First-principles data

Calculations on CH3CHC adsorbed on Si/Ti-terminated C54-TiSi2(131) (axes a < b < c) with r²SCAN+rVV10//rev-vdW-DF2 (remark: the same calculation in rev-vdW-DF2 missed its lab check) yield a reaction energy of formation from gaseous CH₄ and gaseous H₂ of 2.52 eV.
Calculations on tricarbonyl(trimethylenemethane)ruthenium adsorbed on a full inhibitor layer of HCOOH (bound by HCOOH + OH* → CHO2* + H2O; 1.4 per nm²), less one molecule per cell, on methylated a-SiO₂ (SiOCH model) with 2.8 Si-CH₃ and 1.4 OH per nm² (1.45 nm² supercell, gas pressure 10 Pa) with transition-state theory on optB88-vdW//r²SCAN+rVV10 (remark: not checked against measurements; one patch of a glass that a learned potential made; the slab may have a lower form; with estimated vibrations) yield a log10(equilibrium coverage) of the molecularly adsorbed species at 250 °C, as a fraction of sites and with reactions neglected of -8.0.
Calculations on the aqueous conversion of [Ca(NH3)(H2O)7]²⁺ (square antiprismatic, singlet) to [Ca(NH3)(H2O)6]²⁺ (capped octahedral, singlet) (reaction balanced with liquid water) with r²SCAN-D4/SMD//B3LYP-D4 with no outer waters (remark: not checked against measurements) yield a standard free energy change ΔG° at 25 °C of 4.9 kJ/mol.
Calculations on a Si dangling bond (backed by three Si, a model of the Pb1 centre) near the interface of Si(001)/Si₄O₅N₂ system (1.0 Å into the Si from interface 2, total charge 0, reaction: Si-H + H2O → Si-OH + H2) with DFT-HSE06 (remark: one path at one site in one model; the bonds that change differ from those named; not checked against measurements) yield an activation energy of the forward reaction of 1.95 eV.
Calculations on a Pt self-interstitial (Ptᵢ) in Pt₂Si (I4/mmm) with DFT-PBEsol (remark: not checked against measurements) yield an effective formation energy at 300 °C and exact stoichiometry of 2.48 eV.
With ωB97M-V without VV10//ωB97X-D3(BJ), we obtain for gaseous MoF2Cl2 (name: dichlorodifluoromolybdenum) a molecular dipole moment of 0.30 D.
With transition-state theory on r²SCAN+rVV10, we obtain for the reaction O-H* + Ru(C6H6)(chd) → O-Ru(C6H6)(chd·H)* (Ru(C6H6)(chd) = (benzene)(1,3-cyclohexadiene)ruthenium) on amorphous Al2O3 with 7.2 OH per nm² (1.11 nm² cell, gas at 10 Pa) (remark: this method missed its lab check on sticking probabilities; a lower path may exist; includes a surface proton's move; one patch of a glass that a learned potential made; other bonds change too; the slab has a lower form) an Arrhenius activation energy of the surface reaction starting from the adsorbed state at 250 °C of 0.83 eV, a log10 of the pre-exponential factor for the reaction from the adsorbed state in s⁻¹ at 250 °C of 11.2, a lg(k/s⁻¹) for the reaction starting from the adsorbed state, 250 °C of 3.2 and a log10(r_fwd / s⁻¹) per site at 250 °C, reverse reaction neglected of -1.9.
With LC-ωPBE-D3(BJ)/SMD//B3LYP-D4, we obtain for the aqueous cleavage of the Si-O bond of SiH3-OSiH3 (a cluster model of hydrogen silsesquioxane) by OH⁻ (3 further explicit waters, etchant at 1 mol/L, associative path) (remark: this method missed its lab check; the change with temperature is unreliable; rough, as its top isn't a saddle) a log₁₀(k_TST/s⁻¹) per bond (80 °C, [etchant] = 1 M) of 5.9.
With ωB97M-V//PBE0-D3(BJ), we obtain for the gas-phase reaction La(iBu)3 → La(iBu)2 + iBu (remark: not checked against measurements) a bond dissociation enthalpy (BDE) at 298 K of 288.6 kJ/mol, a G(products) − G(reactants) at 298 K and 1 bar of 226 kJ/mol, a G(products) − G(reactants) at 500 K and 1 bar of 180 kJ/mol and a G(products) − G(reactants) at 700 K and 1 bar of 134 kJ/mol.
With PBEsol on rescaled r²SCAN geometries, we obtain for a freestanding (100) thin film (t = 1.16 nm) of Nb (Im3̄m) (thickness of 7 atomic planes) (remark: this method missed its lab check on elements' work functions) a WF of 3.62 eV.
Calculations on Pd₂B (Pnnm) with RPBE + Boltzmann transport (remark: the same calculation in r2SCAN missed its lab check) yield a phonon-limited electrical resistivity along a at 295 K of 10.8 μΩ·cm, a ρph along the b axis at 295 K of 8.06 μΩ·cm, a ρph along the c axis at 295 K of 23.6 μΩ·cm and a phonon-limited electrical resistivity at 295 K, averaged over directions of 11.6 μΩ·cm.
With r²SCAN+rVV10, we obtain for a ferroelectric Pca2_1 Hf₀.₅Zr₀.₅O₂(001) film sandwiched between Ir(110) electrodes under short-circuit conditions (8 cation planes thick, ordered alloy, fcc Ir strained to fit the film, abrupt single-domain model, polarization counted from cubic fluorite, polarized from bottom to top, with one O moved from the film's outermost layer into the electrode at the top interface, one per 79 Å², neutral cell, planes counted from the interface that the polarization points away from) (remark: not checked against measurements; an electrode reconstructed; the defect is spread over several sites) an average cation Bader charge in cation layer 7 of 2.66 e and an average cation Bader charge in cation layer 8 of 2.42 e.